When the reaction O-H* + HfCl4 → O-HfCl3* + HCl on methylated a-SiO$_{2}$ (SiOCH model) with 2.8 Si-CH$_{3}$ and 1.4 OH per nm² (A = 1.45 nm², P = 10 Pa) is calculated with transition-state theory on ωB97M-V//r2SCAN+rVV10 (remark: r2SCAN+rVV10 missed its lab check on sticking probabilities; one patch of a glass that a learned potential made; the slab may have a lower form), the log10 of the site-normalized net reaction rate in s⁻¹ at 150 °C, with competing channels neglected is 2.7, the log10 of the site-normalized net reaction rate in s⁻¹ at 250 °C, with competing channels neglected is 2.1, the log10 of the site-normalized net reaction rate in s⁻¹ at 350 °C, with competing channels neglected is 1.7 and the log10 of the site-normalized net reaction rate in s⁻¹ at 450 °C, with competing channels neglected is 1.4. We ran r2SCAN+rVV10 on a gain peak (mostly the symmetric Si-H stretch of SiH2 bonded to C and Ge) in the infrared difference spectrum (after less before, reacting groups only, field normal to the surface, 20 cm-1 line width) of the step SiH3CH3(g) → SiH2CH3* + H* (at neighbouring atoms of two dimers in one row (bare Ge and bare Ge)) on clean (2 × 1) Si(001) surface (cell area 2.4 nm²) (remark: the product may have lower forms) and found that its harmonic vibrational frequency is 2202 cm-1. When the elementary step HCOOH* → CHOH* + O* on O-covered Mo(110) with 10.7 preadsorbed O atoms per nm² (surface cell area 1.12 nm²) is calculated with r2SCAN+rVV10//rev-vdW-DF2 (remark: the same calculation in rev-vdW-DF2 missed its lab check on clean surfaces' barriers; the layer rearranges into a lower form than its reference; the layer has a lower arrangement that the search missed; the barrier may be far too high, as the path may not begin at the reactant's lowest pose; counts from the reactant's rearranged layer; the top may be too high, as its layer is in a higher form than the reactant's), the forward activation barrier from the adsorbed reactant is 1.23 eV. When the silicon recoil atom in cubic SiGe [No. 216] (144-atom cell, T = 0 K, struck atom bound to 4 Ge atoms, initial momentum tilted about 3° from [110] and 38° from the direction of a bonding partner, Si atom 3.9 Å forward along the recoil axis at a lateral offset of 0.2 Å) is calculated with r2SCAN molecular dynamics (remark: not checked against measurements), the excess energy of the relaxed damaged cell over the undamaged cell following a recoil of 20.6 eV is 6.88 eV. When a Ga atom (bonded to 4 O; 3.50 Å from the defect) at an O vacancy (charge 0; the missing O was bonded to 1 In, 1 Ga and 1 Zn; nearest metals Ga at 1.5 Å, Zn at 1.8 Å, In at 1.8 Å, In at 3.4 Å and Zn at 3.4 Å) in amorphous InGaZnO4 (cooled at 3 K/ps) is calculated with DFT-r2SCAN (remark: such values missed their lab check; a learned potential made the glass), the ⁷¹Ga quadrupole coupling C_Q (eQV_zz/h) is 15.3 MHz and the electric-field-gradient (EFG) asymmetry η is 0.58. When a Ga atom (neighbours O at 1.82, 1.86 and 1.88 Å; nearest metal In at 3.25 Å; 2.13 Å from the defect) with the most spin in its sphere at an O vacancy (charge +1; the missing O was bonded to 1 In and 2 Ga; nearest metals Ga at 2.1 Å, Ga at 2.5 Å, In at 2.6 Å, In at 3.3 Å and Ga at 3.3 Å) in In-Ga-O in the amorphous phase (In:Ga at. ratio 2:1) is calculated with LAK on r2SCAN geometries (remark: not checked against measurements; a learned potential made the glass; it may ionize in a larger cell; the isotropic part lacks core polarization; this form is never the stable one in HSE06), the isotropic ⁶⁹Ga hyperfine interaction A$_{iso}$ is 2418 MHz, the principal ⁶⁹Ga hyperfine coupling constant of smallest magnitude is 2352 MHz, the intermediate-magnitude ⁶⁹Ga A-tensor principal component is 2353 MHz and the principal value of A(⁶⁹Ga) with the largest magnitude is 2549 MHz. We ran optB88-vdW//rev-vdW-DF2 on the reaction Ru(C2H5)(CO)* → Ru(C2H5)* + CO* on Ru(0001) (remark: the same calculation in rev-vdW-DF2 missed its lab check) and found that its forward activation barrier from the adsorbed reactant is 0.26 eV. When an O atom (bonded to 1 Ga and 3 Zn at 1.87 to 2.06 Å) (the higher in coupling of 2 such) in Ga-Zn-O in the amorphous phase (Ga:Zn at. ratio 1:5) (defect-free, melt-quenched sample 1) is calculated with LAK on r2SCAN geometries (remark: such values missed their lab check; a learned potential made the glass), the C_Q(¹⁷O) is 2.13 MHz. When the reaction [C2H3O2]* + Hf(NMe2)4 → NMe2* + [C2H3O2]Hf(NMe2)3* (Hf(NMe2)4 = tetrakis(dimethylamido)hafnium) at a full inhibitor layer of acetic acid (bound by AcOH + OH* → C2H3O2* + H2O; 4.1 per nm²) on native oxide of molybdenum, modeled as amorphous MoO$_{3}$ with 4.1 OH per nm² (1.46 nm² supercell) is calculated with optB88-vdW//r2SCAN+rVV10 (remark: not checked against measurements; a lower path may exist; a structure isn't fully relaxed; from a constrained structure, not a true saddle; one patch of a glass that a learned potential made; the reference layer relaxed to a lower form), the TS energy relative to separated reactants is -1.31 eV. We ran r2SCAN+rVV10 on a wurtzite Al$_{0.67}$Sc$_{0.33}$N(0001) film sandwiched between Si-terminated CoSi$_{2}$(111) electrodes under short-circuit conditions (8 cation planes thick, ordered alloy with zigzag chains of the rarer cation, fluorite-type CoSi2 strained to fit the film, abrupt single-domain model, polarized from bottom to top, with one N moved from the film's outermost layer into the electrode at the bottom interface, one per 83 Å², neutral cell, planes counted from the interface that the polarization points away from) (remark: not checked against measurements; an electrode reconstructed) and found that its mean net Bader charge on the cations of cation layer 1 is 2.15 e, its mean net Bader charge on the cations of cation layer 2 is 2.23 e, its mean net Bader charge on the cations of cation layer 3 is 2.23 e, its mean net Bader charge on the cations of cation layer 4 is 2.23 e, its mean net Bader charge on the cations of cation layer 5 is 2.23 e and its mean net Bader charge on the cations of cation layer 6 is 2.23 e. When Fe substituting for Ti in anatase TiO$_{2}$ [No. 141] (charge -1, spin 5/2, about D2d symmetry, nucleus: O with 2 Ti at 1.90 to 1.91 Å and 1 Fe at 2.04 Å, 2.04 Å from the atom with the most spin, mean of 2 alike) is calculated with DD-PBE0 on HSE06 geometries, the ¹⁷O isotropic hyperfine coupling constant is -10.4 MHz, the oxygen-17 anisotropic hyperfine constant b, defined by A∥ = a + 2b is -2.61 MHz, the oxygen-17 quadrupole coupling constant (QCC) is 1.37 MHz and the spin-up minus spin-down electron count in the atom's Voronoi cell is 0.117 electrons. We ran optB88-vdW//rev-vdW-DF2 on Mo(CO) adspecies on the Si termination of Mo$_{5}$Si$_{3}$(110) (remark: the same calculation in rev-vdW-DF2 missed its lab check) and found that its E$_{f}$ (vs. Mo(s), CH$_{4}$(g), H$_{2}$O(g), H$_{2}$(g)) is 1.89 eV. When one Ga atom on defect-free freestanding single-layer 1T-SnS$_{2}$ is calculated with HSE06+rVV10 on r2SCAN+rVV10 geometries (remark: not checked against measurements), the penetration barrier through the sheet from the most stable site is 3.42 eV. When the gas-phase dissociative electron attachment e⁻ + PtHMe3 → PtMe3 + H⁻ is calculated with ωB97M-V//ωB97X-D3(BJ) (remark: not checked against measurements), the 0 K thermochemical threshold energy is 1.56 eV. We ran LAK on r2SCAN geometries on an O atom (bonded to 1 In, 1 Ga and 2 Zn at 1.91 to 2.43 Å) in amorphous mixed oxide of indium, gallium and zinc in the atomic proportions 1:1:2 (defect-free, melt-quenched sample 3) (remark: such values missed their lab check; a learned potential made the glass) and found that its C_Q(¹⁷O) is 3.34 MHz. When the band of the antisymmetric N-H stretch of weakly hydrogen-bonded NH2 bonded to Hf and Si (one mode per cell) at the reacting site before the step N-HfCl3* + NH3 → N-HfCl2(NH2)* + HCl (earlier: HfCl4 binds at N-H and loses Cl as HCl) on β-Si3N4(0001) with 6.0 NH2 and 6.0 NH per nm² (1.5 nm² cell) is calculated with r2SCAN+rVV10 (remark: such values missed their lab check in r2SCAN+rVV10; rough for a hydrogen-bonded group), the anharmonic wavenumber estimated from a Morse potential is 3397 cm-1. When the gas-phase dissociation SeMe(vinyl) → Se(vinyl) + CH3 is calculated with B2GP-PLYP-D3(BJ)//ωB97X-D3(BJ) (remark: not checked against measurements), the D_0 is 2.55 eV. We ran rev-vdW-DF2 on the reaction Al(N(CH3)2)3* + Co(tmeda)Cl2* → Al(N(CH3)2)3Cl* + Co(tmeda)Cl* on Al/Co-terminated CoAl(110) (tmeda: tetramethylethylenediamine) (remark: this method missed its lab check; close to its periodic image, so may depend on the cell's size; the barrier may be far too high, as the path may not begin at the reactant's lowest pose; no saddle, as the path falls straight to the products) and found that its barrier along the proposed path, relative to the separately adsorbed reactants is 0.83 eV. When the reaction O-H* + Ru(EtCp)(NC4H4) → O-Ru(NC4H4)* + EtCpH (Ru(EtCp)(NC4H4) = (ethylcyclopentadienyl)(pyrrolyl)ruthenium) on W native oxide, modeled as a-WO$_{3}$ with 4.1 OH/nm² (A = 1.46 nm², P = 10 Pa) is calculated with transition-state theory on rev-vdW-DF2//r2SCAN+rVV10 (remark: this method missed its lab check on sticking probabilities; a lower path may exist; one patch of a glass that a learned potential made; with estimated vibrations), the log10(k/s⁻¹) from the adsorbed state at 250 °C is -1.4. When interstitial carbon impurity in an asymmetric Σ75 coincidence boundary of fcc iridium, (3 -4 0)/(2 -11 10), 52.2° (site at rank 2 of 160 in descending stability according to a machine-learned interatomic potential, solute atoms per area 0.9 nm⁻²) is calculated with RPBE (remark: not checked against measurements), the impurity segregation energy from the most stable site in the iridium bulk (negative if the impurity is bound) is -1.59 eV. We ran LC-ωPBE-D3(BJ)/SMD//B3LYP-D4 on the oxidation of the Si-Si bond in the silicon cluster model Si(SiH$_{3}$)$_{2}$(OH)-SiH$_{3}$ by H$_{2}$O$_{2}$ in aqueous solution (no further explicit waters, etchant at 1 mol/L, one-step oxidation) (remark: this method missed its lab check) and found that its G$_{rel}$ of the reactant complex (RC) at 25 °C, with the infinitely separated reactants set to zero is 22.0 kJ/mol and its ΔG of the product complex vs. separated reactants (25 °C) is -499.3 kJ/mol. We ran LC-ωPBE-D3(BJ)/SMD//B3LYP-D4 on aqueous Ga-P scission with HBr as the etching species (GaCl$_{2}$(H$_{2}$O)-PH$_{2}$ cluster for GaP) (with 3 extra waters treated explicitly, 1 mol L⁻¹ preassembled etchant, metal first coordinates the incoming group) (remark: this method missed its lab check; the change with temperature is unreliable; the metal has fewer neighbors than in many solids, so may react far more easily than its film; the metal may hold too few waters; ωB97M-V's barriers on metals are below measured ones) and found that its log10 of the Eyring rate constant per bond (s⁻¹) at 80 °C and 1 M preassociated etchant is 7.4. We ran r2SCAN+rVV10 on an isolated slab with 2 metal-atom layers built from bulk P21/c HfO$_{2}$ in the (100) orientation (clean surface) (remark: not checked against measurements) and found that its bond length averaged over cation layer 1 as counted from each of the two surfaces is 2.064 Å. We ran r2SCAN+rVV10 on a V_Ga–O_N defect pair at the 180° domain wall on the (21-30) plane of wurtzite GaN (an IDB* broken by a kink at every 2.5 cells, which steps forward by shifting these kinks along, carrying one defect of charge -2 on every 87 Å² of wall, placed at (0.333, 0.667, 0) and (-0.333, 0.333, 0) in the cell of the non-polar parent) (remark: not checked against measurements; uncorrected for its images' field, which can attract the wall) and found that its E$_{b}$ to the domain wall (positive if attractive) is 0.602 eV and its magnitude of ΔE between the domains on either side of the wall is 0.000 eV. When the reaction NiI2* → NiI* + I* on Ni(111) is calculated with rev-vdW-DF2 (remark: this method missed its lab check; the saddle has no imaginary mode on a rigid slab), the forward activation barrier from the adsorbed reactant is 0.35 eV. We ran ωB97M-V//ωB97X-D3(BJ) on gaseous As(OEt)3 (name: triethoxyarsine) (remark: not checked against measurements; the ion is at best metastable) and found that its electron affinity E(optimized neutral) − E(optimized anion) is -0.27 eV and its anion VDE is 1.93 eV. When an O atom (bonded to 1 Ti at 1.83 Å and 2 Hf at 2.07 to 2.10 Å; 2.8 Å from the defect's centre; 1.8 Å into the amorphous HfO2 from the electrode's outer plane) at interstitial O (1.8 Å into the amorphous HfO2 from the electrode's outer plane) in a stack of amorphous HfO2 between TiN(001) electrodes with 5.2 more O per nm² is calculated with r2SCAN ΔSCF (remark: atoms' shifts narrowly missed their lab check; one small model of the interface; the stack has a lower, rebuilt form; includes a wider rearrangement of the stack; atoms move off their sites; the oxide's binding energies are probably too high), the O 1s BE (vs. E$_{F}$, calibrated to one measured line) is 529.65 eV. We ran LAK on r2SCAN geometries on a Zn atom (neighbours O at 1.92, 2.00, 2.02 and 2.04 Å; nearest metal Zn at 2.74 Å; 2.19 Å from the defect) at an O vacancy (charge +1; the missing O was bonded to 1 Ga and 3 Zn; nearest metals Zn at 1.6 Å, Zn at 1.9 Å, Zn at 2.2 Å, Ga at 3.2 Å and Zn at 3.2 Å) in Ga-Zn-O in the amorphous phase (Ga:Zn at. ratio 1:2) (remark: not checked against measurements; a learned potential made the glass; the isotropic part lacks core polarization; this form is never the stable one in HSE06) and found that its A$_{iso}$(⁶⁷Zn) is 11.9 MHz, its zinc-67 principal hyperfine parameter A of smallest magnitude is 7.6 MHz, its intermediate-magnitude ⁶⁷Zn A-tensor principal component is 10.0 MHz and its ⁶⁷Zn HFC tensor principal value of greatest magnitude is 18.1 MHz. We ran binary-encounter-Bethe (BEB) theory on Hartree-Fock orbitals with an ωB97M-V threshold on gaseous P(CF3)3 (name: tris(trifluoromethyl)phosphine) (remark: not checked against measurements) and found that its peak value of the total electron ionisation cross-section Q$_{ion}$ is 14.3 Å² and its energy of the electron-impact ionisation cross-section maximum is 120 eV. We ran transition-state theory on rev-vdW-DF2//r2SCAN+rVV10 on the reaction Hf(NMe2)4 → Hf(NMe2)3* + NMe2* (Hf(NMe2)4 = tetrakis(dimethylamido)hafnium) at a full inhibitor layer of butanethiol (bound by BuSH → C4H9S* + ½ H2; 6.1 per nm²) on bare Cu(111) (1.48 nm² cell, gas at 10 Pa) (remark: not checked against measurements; a surface atom is drawn up, over an unknown barrier; from a constrained structure, not a true saddle; its electronic state is in doubt; the final products' energy is unknown; with estimated vibrations) and found that its log10 of the site-normalized net reaction rate in s⁻¹ at 150 °C, with competing channels neglected is -47.0, its log10 of the site-normalized net reaction rate in s⁻¹ at 250 °C, with competing channels neglected is -39.0 and its log10 of the site-normalized net reaction rate in s⁻¹ at 350 °C, with competing channels neglected is -33.6. When the etch reaction Co(s) + 2 HCl(g) + TMEDA(g) → CoCl2(TMEDA)(g) + H2(g) (TMEDA = tetramethylethylenediamine) of Co(s) [P63/mmc] is calculated with r2SCAN+rVV10, the total reaction energy per atom removed is -1.47 eV. We ran DFT-r2SCAN on scandium-doped wurtzite GaN (8.33% of cation sites) ((0001) growth plane, -1% biaxial strain, one quasi-random Ga$_{44}$Sc$_{4}$N$_{48}$ simulation cell, free of domain walls) (remark: not checked against measurements) and found that its C11 is 351 GPa, its C12 is 147 GPa, its C13 is 109 GPa, its C33 is 372 GPa and its C44 is 88 GPa.